{"compound": "a bilayer of HfSSe (S-Hf-Se from the bottom) in AbC AbC stacking", "system": "sites lettered from the bottom, anions in capitals", "method": "rev-vdW-DF2", "remark": "not checked against measurements", "electrostatic potential step (vacuum above minus below) [mV]": -15.2, "interlayer shear mode of rigid layers [cm-1]": 15.9, "interlayer breathing mode of rigid layers [cm-1]": 30.2}
{"compound": "bilayer of GaSe-type In2SSe (S-In-In-Se from the bottom) in AbbA CaaC stacking", "system": "stacking listed bottom to top, anions in uppercase", "method": "rev-vdW-DF2", "remark": "not checked against measurements", "electrostatic potential step (vacuum above minus below) [mV]": 387.6, "interlayer shear mode of rigid layers [cm-1]": 13.6, "interlayer breathing mode of rigid layers [cm-1]": 24.6}
{"compound": "parallel-aligned van der Waals bilayer of MoSi2N4 with an AbBcBbA bottom layer and a BcCaCcB top layer", "system": "P⊥ = 1 GPa, sites bottom → top, anions uppercase", "method": "HSE06-D3(BJ) on r2SCAN+rVV10 geometries", "remark": "not checked against measurements", "electrostatic potential step (vacuum above minus below) [mV]": 154.9}
{"compound": "bilayer of PtSSe (Se-Pt-S from the bottom) on GaS midway between AbbA BcA and AbbA CaB stacking", "system": "stacking listed bottom to top, anions in uppercase, layers strained to a common in-plane lattice constant", "method": "rev-vdW-DF2", "remark": "not checked against measurements", "electrostatic potential step (vacuum above minus below) [mV]": -814.5}
{"compound": "antiparallel GaSe-type InS/ZrSe2 heterobilayer (InS on top) in AbC/AccA stacking", "system": "stacking listed bottom to top, anions in uppercase, layers strained to a common in-plane lattice constant", "method": "optB86b-vdW", "remark": "not checked against measurements", "electrostatic potential step (vacuum above minus below) [mV]": -24.5, "interlayer shear mode of rigid layers [cm-1]": 15.0, "interlayer breathing mode of rigid layers [cm-1]": 30.1}
{"compound": "PtSSe stacked AbC CaB on a SnS2 layer, its Se side down and S side up (Se-Pt-S)", "system": "stacking listed bottom to top, anions in uppercase, layers strained to a common in-plane lattice constant", "method": "optB86b-vdW", "remark": "not checked against measurements", "electrostatic potential step (vacuum above minus below) [mV]": -769.8}
{"compound": "bilayer of boron phosphide on WSSe (Se-W-S from the bottom) in AbA Cb stacking", "system": "stacking listed bottom to top, anions in uppercase, layers strained to a common in-plane lattice constant", "method": "HSE06-D3(BJ) on r2SCAN+rVV10 geometries", "remark": "not checked against measurements", "electrostatic potential step (vacuum above minus below) [mV]": -566.0}
{"compound": "bilayer of GaSe-type GaInS2 (S-Ga-In-S from the bottom) on HfSe2 in AbC AccA stacking", "system": "stacking listed bottom to top, anions in uppercase, layers strained to a common in-plane lattice constant", "method": "rev-vdW-DF2", "remark": "not checked against measurements", "electrostatic potential step (vacuum above minus below) [mV]": -324.3, "interlayer shear mode of rigid layers [cm-1]": 14.3, "interlayer breathing mode of rigid layers [cm-1]": 28.2}
{"compound": "ZrSSe on ZrS2 with the S plane at the interface (S-Zr-Se upward), midway between AbC AbC and AbC BcA stacking", "system": "stacking listed bottom to top, anions in uppercase, layers strained to a common in-plane lattice constant", "method": "HSE06-D3(BJ) on r2SCAN+rVV10 geometries", "remark": "not checked against measurements", "electrostatic potential step (vacuum above minus below) [mV]": -44.3}
{"compound": "CdI2-type ZnBr2 on ZrSe2 in antiparallel AbC BaC stacking", "system": "stacking listed bottom to top, anions in uppercase, layers strained to a common in-plane lattice constant", "method": "HSE06-D3(BJ) on r2SCAN+rVV10 geometries", "remark": "not checked against measurements", "electrostatic potential step (vacuum above minus below) [mV]": 41.6}